Within HSE06, a neutral Au antisite on the La site in AuLaBaTe3 (space group Cmcm) (36-atom simulation cell, with respect to the elemental phases) (remark: doubtful: it includes the strain energy of another functional's geometry) is found to have a ΔE_f of 6.9 eV.
The neutral Ca vacancy (8-fold site) in Ag3Ca4Ge (space group R-3m) (simulation box of 32 atoms) was studied in r2SCAN+SOC, where its N(E) within ~0.4 eV of E_F equals 0.413 states/eV per atom.
Within PBEsol, PuSrO4 (space group R-3m) is found to have a unit-cell parameter a of 3.890 Å and a c lattice constant of 18.19 Å.
Within r2SCAN+D3(BJ)-ATM, the (101) surface of K2RuCl4Br2 (space group I4/mmm) (11.4 Å film) is found to have a highest spin magnetic moment among all atomic sites of 1.466 μB.
GaAl3In2As4Sb2 (space group P1) was studied in r2SCAN+rVV10, where its heat of formation equals -0.4 eV/atom.
A neutral Ta vacancy (8-fold site) in Ta5Si3N (space group P63/mcm) (36-atom cell, from the pure elements) was studied in GAM (remark: doubtful: it includes the strain energy of another functional's geometry), where its ΔE_f equals 3.7 eV.
The neutral As vacancy (site 3 of 4) in In2PAs (space group P3m1) (simulation box of 48 atoms) was studied in TM (remark: doubtful: the moment doesn't fit the electron count, so bands are partly filled on this k-mesh), where its net μ_spin per cell equals 0.877 μB and its highest spin magnetic moment among all atomic sites equals 0.096 μB.
Within PET-OMat-S (machine-learned potential), Ga5AlAg12 (space group P-62m) is found to have a Debye temperature from elastic wave velocities of 232.6 K.
Within MACE-MPA-0 (machine-learned potential), Hg replacing Ag in Al2AgLiSe4 (space group I-42m) (1 of 5 replaced) is found to have a substitution energy of 0.6 eV.
the CoZr3Ge2(001) surface (space group Pnma) (10.4 Å thick layer) was studied in LDA (remark: doubtful: it includes the strain energy of another functional's geometry), where its specific surface energy equals 1.9 J m⁻².
Within HSE06, zinc monoxide (ZnO) (space group F-43m) is found to have a calculated width of the largest electronic gap close to E_F of 2.378 eV and a calculated gap between the highest occupied and lowest unoccupied levels of 2.378 eV. Experiment gives it a band gap of 3.27 eV (zinc blende).
Within vdW-DF2, CuGe2As3 (space group Cc) (remark: doubtful: it includes the strain energy of another functional's geometry) is found to have a heat of formation of 0.1 eV/atom.
Within r2SCAN, Ni5Ti (space group F-43m) is found to have a N(E) within ~0.4 eV of E_F of 1.186 states/eV per atom, a Voigt–Reuss–Hill shear modulus of 107.1 GPa, an isotropic Young's modulus in the Voigt–Reuss–Hill (VRH) scheme of 275.4 GPa, an elastic stiffness c11 of 340.5 GPa, an elastic stiffness c12 of 151.2 GPa and an elastic stiffness c44 of 116.3 GPa.
Within HSE06, B substituting for N (next to 3 Mo and 3 Zr) in ZrMoN2 (space group Pnma) (1 in 16) is found to have a N(E) within ~0.4 eV of E_F of 0.194 states/eV per atom.
Within LDA, the AlMg2Ca3(110) surface (space group P4/mmm) (10.8 Å thick layer) is found to have a N(E) within ~0.2 eV of E_F of 0.861 states/eV per atom.
Within CHGNet 0.3.0 (machine-learned potential), CaV2O5 (space group Cmcm) is found to have a volume of 15 Å3/atom.
The neutral B vacancy (site 1 of 3) in MoW2NbB4 (space group Amm2) (24-atom simulation cell, with respect to the elemental phases) was studied in PET-MAD-S 1.6 (machine-learned potential), where its ΔE_f equals 1.3 eV.
Within r2SCAN, a neutral P antisite on the Ti site in Ti4P3 (space group I-43d) (simulation box of 28 atoms) is found to have a N(E) within ~0.4 eV of E_F of 0.568 states/eV per atom.
the Co3Fe2Mn2(101) surface (space group I4/mmm) (8.2 Å thick layer) was studied in PBEsol (remark: doubtful), where its net spin moment equals 1.9 Bohr magnetons per atom.
The neutral Fe vacancy in Fe3UB2 (space group P6/mmm) (simulation box of 36 atoms) was studied in PBEsol, where its mean outward relaxation of the nearest neighbours around the defect equals -0.181 Å and its maximum change in position of a host atom equals 0.228 Å.
the InAu8(100) surface (space group C2/m) (12.9 Å thick layer) was studied in PET-MAD-S 1.6 (machine-learned potential), where its specific surface energy equals 1.0 J m⁻².
Within PET-OMat-S (machine-learned potential), the Co2LaP2(100) surface (space group P4/nmm) (6.0 Å thick layer) is found to have a specific surface energy of 1.1 J m⁻².
Ir replacing Co (site 2 of 2) in Al4CuNiCo2 (space group P4mm) (1 of 8 replaced) was studied in PBEsol, where its N(E) within ~0.4 eV of E_F equals 0.384 states/eV per atom, its spin polarisation of the electronic states near the Fermi level equals 2.38 %, its net μ_spin per cell equals 0.349 μB and its highest spin magnetic moment among all atomic sites equals 0.198 μB.
A neutral Au-on-Pd antisite (next to 2 Au and 10 Pd) in Pd8Au (space group I4/mmm) (27-atom cell, Au-rich) was studied in HSE06 (remark: doubtful: it includes the strain energy of another functional's geometry), where its ΔE_f equals -0.3 eV.
Within HSEsol, Cd replacing In (site 1 of 3) in In3NAsSb (space group Imm2) (1 of 15 replaced) is found to have a N(E) within ~0.4 eV of E_F of 0.108 states/eV per atom.
the CoAuO2(11-20) surface (space group R-3m) (10.0 Å thick layer) was studied in MACE-MPA-0 (machine-learned potential), where its specific surface energy equals 0.8 J m⁻².
Na substituting for Sr in SrCuSeF (space group P4/nmm) (12.5% Na) was studied in r2SCAN, where its unit-cell parameter a equals 4.032 Å, its c lattice constant equals 8.911 Å, its average distance from the impurity site to the 4 nearest atoms equals 2.332 Å and its lattice volume change on a per-atom basis equals -0.126 %.
AuLa2Ge (space group P4/mmm) was studied in r2SCAN, where its unit-cell parameter a equals 3.765 Å, its c lattice constant equals 7.533 Å, its ρ equals 8.512 g/cc, its average distance from each atom to its closest neighbor equals 3.246 Å and its shortest interatomic contact equals 3.230 Å.
Co substituting for Au in Nb3Au2 (space group I4/mmm) (1 in 10) was studied in HSE06, where its N(E) within ~0.4 eV of E_F equals 0.531 states/eV per atom.
UOs2 (space group P63/mmc) was studied in PBEsol, where its heat of formation equals 0.0 eV/atom.
Within r2SCAN+rVV10, the neutral Br vacancy (site 1 of 2) in TlWOBr4 (space group C2/m) (28-atom simulation cell, with respect to the elemental phases) is found to have a ΔE_f of 2.7 eV.
A sheet of HfSnS4 (space group P21/m) (2 layers) was studied in r2SCAN+D3(BJ), where its VBM depth below vacuum equals 6.9 eV.